Simulation summary

Q: What does r2SCAN give for Nb3Ru4Ti (I4/mmm)?
A: The C33 is 324.1 GPa, the C44 is 77.31 GPa, the Poisson's ratio (Voigt–Reuss–Hill average) is 0.348, the polycrystalline longitudinal elastic wave velocity vl is 5.992 km s⁻¹, the transverse wave speed cT in a polycrystalline solid is 2.889 km s⁻¹ and the elastic Debye temperature θD is 388.3 K.